DFT results

Ti5Au2Al [I4/mmm] by EAM (force field) => bulk modulus 100 GPa